First-principles data

crystal  theory  remark  adsorption energy from the free atom, once it has entered or rearranged the surface [eV]
a single Co adatom on Cu(111) with a quarter monolayer of C  r²SCAN+rVV10  this method missed its lab check on metal adatoms; functionals disagree on its spin; the added element's arrangement is assumed; one such structure, met by chance  -8.342